Simulation summary

Task: estimate the HSE06 with spin–orbit coupling result for electrons in BaAg2GeSeS3 [Cm].
Answer: (S²σ/τ)_max at T = 600 K subject to abs(S) ≥ 100 μV/K 5.5 ×10¹⁰ W/(m K² s) and (S²σ/τ)_max at T = 900 K subject to abs(S) ≥ 100 μV/K 11 ×10¹⁰ W/(m K² s)

Task: estimate the r2SCAN+U result for Y2Ni2O7 [Fd-3m].
Answer: wavenumber ν̃ of the most intense IR line 564 1/cm, band strength A of the most intense IR absorption 4639 km/mol, total IR intensity 8433 km/mol and maximum polar LO phonon wavenumber 637 1/cm

Task: estimate the r2SCAN result for Rb2CaH4 [I4/mmm].
Answer: rms displacement of H along one axis at 0 K 17.6 pm, rms displacement of H along one axis at 300 K 21.3 pm, rms displacement of Ca along one axis at 0 K 5.5 pm, rms displacement of Ca along one axis at 300 K 11.4 pm, rms displacement of Rb along one axis at 0 K 5.7 pm and rms displacement of Rb along one axis at 300 K 15.7 pm

Q: What does r2SCAN with spin–orbit coupling give for n-type conduction in ferruccite (sodium fluoborate) [No. 63]?
A: The Seebeck coefficient at 300 K and a carrier concentration of 1e+18 cm⁻³ is -434 μV/K, the Seebeck coefficient at 300 K and a carrier concentration of 1e+19 cm⁻³ is -241 μV/K and the Seebeck coefficient at 300 K and a carrier concentration of 1e+20 cm⁻³ is -84 μV/K.